When InB₃N₂As₂ in R3m, no. 160 is calculated with DFT (PBEsol), the atomic volume is 12.3 Å^3/atom. We ran DFT (PBE) on BiSbAs2O8 in Pm (+3% uniaxial strain along [001], other dimensions held) and found that its calculated lowest direct bandgap is 3.072 eV. When LiLaCdP2 in Pmmm (at 5 GPa) is calculated with DFT (PBE) (remark: doubtful), the electronic density of states near the Fermi level (within about 0.2 eV) is 0.212 states/eV per atom. We ran HSE06@PBE on Pb₂In₂O₅ (lead indium oxide) in Ima2, no. 46 and found that its calculated bandgap energy is 2.37 eV.